Simulation summary

Ga2GeS (R-3m), lattice parameters set to Sc2GeS values by r2SCAN meta-GGA → D(E) averaged from about 0.2 eV below to about 0.2 eV above EF 0.439 states/eV per atom, mean Fermi velocity ⟨vF⟩ 7.889 10⁵ m/s
V2FePd5 (I4/mmm), on the lattice of Co2FePd5 by r2SCAN meta-GGA (remark: doubtful: the run may have ended in a false, metastable or unconverged electronic or spin state) → lowest ω_opt(Γ) (< 0 if imaginary) 31.15 cm-1
Ca2Ta2O7 (Fd-3m), under uniaxial strain of -1.5% in the [111] direction by PET-OMat-S (machine-learned potential) → E_strain 2.433 meV per atom, axial stress under uniaxial loading (tensile positive) -3.925 GPa
CaLaRh2 (P4/mmm) by r2SCAN meta-GGA → Drude ħω_p (rms average over x, y and z) 5.096 eV, ħω_p,ab 5.004 eV, unscreened plasma frequency along c 5.274 eV, directionally averaged resistivity–mean free path product 12.31 10⁻¹⁶ Ω m², basal-plane ρλ 11.90 10⁻¹⁶ Ω m², ρ × λ parallel to the c axis 13.23 10⁻¹⁶ Ω m²
YInTe2 (R-3m) by WC → E_form -0.96 eV/atom
Sn5SSe2Te2 (R3m), lattice parameters set to Ge5SSe2Te2 values by DFT (PBEsol) (remark: without LO-TO splitting) → ω_max(Γ) 240 cm-1
InGaSe2I2 (Cm) by PET-OMat-S+D3(BJ) (machine-learned potential) (remark: without LO-TO splitting) → ω_max(Γ) 251 cm-1
GeSiO4 (Cmmm), (001)-plane biaxial strain: -1% by HSE06 hybrid DFT → calculated smallest valence-to-conduction band gap at the same k-point 5.421 eV